First-principles data

[r²SCAN+rVV10] antipolar Pbca ZrO2 (201) slab in vacuum (8 cation layers), indexed in a 10.1 × 5.3 × 5.1 Å basis, double-sided H2O adsorption, 6 per side per 75 Å² cell (remark: not checked against measurements; some molecules are loosely bound and turn easily; sensitive to the arrangement of H; the k-mesh can miss a band edge): ionisation energy I (mean of top and bottom faces) = 6.97 eV, χ (mean of both faces) = 2.72 eV, computed band gap E_g (counting any surface states) = 4.26 eV
[r²SCAN+rVV10] a free-standing (-111) film of 6 cation layers cut from monoclinic (P21/c) HfO2, with 2 H2O taken up on each face, doped with 2 La for Hf and 1 O vacancy per 44 Å² cell, dopants in the middle layers (remark: not checked against measurements; sensitive to the arrangement of H; the k-mesh can miss a band edge): IP (surface with the higher vacuum level) = 6.65 eV, E_vac − E_VBM at the surface with the lower E_vac = 6.33 eV, EA (higher-vacuum-level surface) = 2.82 eV, electron affinity relative to the lower of the film's two vacuum levels = 2.50 eV, computed band gap E_g (counting any surface states) = 3.83 eV